Calculated properties

1. Hf1 O8 Si2 Zr1 in I-4m2, +1% biaxial strain in the (110) plane, other dimensions held: DFT (PBE) (remark: doubtful) energy relative to the unstrained cell 3.092 meV/atom
2. Cd5 S2 Se2 Te1 in I-4m2, +0.75% biaxial strain in the (100) plane: DFT (PBEsol) energy relative to the unstrained cell 0.616 meV/atom, mean in-plane stress, positive in tension 0.597 GPa
3. O2 Pb1 Sn1 in P4mm, +3.6% biaxial strain in the (001) plane, other dimensions held: DFT-LDA energy relative to the unstrained cell 23.27 meV/atom, mean in-plane stress, positive in tension 5.638 GPa
4. C3 Pb1 Sn2 in P3m1, -3% uniaxial strain along [0001], other dimensions held: SevenNet-0 (machine-learned potential) energy relative to the unstrained cell 11.58 meV/atom, uniaxial stress, positive in tension -7.510 GPa
5. N4 Ta3 W3 in P4mm, +2.25% uniaxial strain along [001]: DFT (PBEsol) (remark: doubtful) energy relative to the unstrained cell 7.780 meV/atom
6. C1 In2 S1 in P3m1, -1% biaxial strain in the (0001) plane: DFT (PBEsol) energy relative to the unstrained cell 2.528 meV/atom, mean in-plane stress, positive in tension -1.895 GPa
7. alpha-silicon nitride in P31c, +2.4% biaxial strain in the (0001) plane: SevenNet-0+D3(BJ) (machine-learned potential) energy relative to the unstrained cell 17.59 meV/atom, mean in-plane stress, positive in tension 10.89 GPa
8. Bi3 In1 S3 Se3 in R3m, +2% biaxial strain in the (001) plane: PET-MAD-S 1.6+D3(BJ) (machine-learned potential) energy relative to the unstrained cell 5.779 meV/atom, mean in-plane stress, positive in tension 1.717 GPa
9. Hf2 N4 Ti1 Zr1 in P2/m, +2% biaxial strain in the (100) plane: MACE-MPA-0 (machine-learned potential) energy relative to the unstrained cell 12.53 meV/atom, mean in-plane stress, positive in tension 8.706 GPa
10. Ge7 Sn1 in P3m1, +3% biaxial strain in the (0001) plane, other dimensions held: DFT (PBEsol) energy relative to the unstrained cell 19.21 meV/atom, mean in-plane stress, positive in tension 4.073 GPa
11. B2AlP2As in P3m1, +1.2% uniaxial strain along [0001]: DFT (PBEsol) energy relative to the unstrained cell 1.855 meV/atom, uniaxial stress, positive in tension 3.327 GPa
12. zinc-blende aluminium phosphide in F-43m, +0.75% biaxial strain in the (001) plane: DFT (PBE) energy relative to the unstrained cell 0.917 meV/atom, mean in-plane stress, positive in tension 0.932 GPa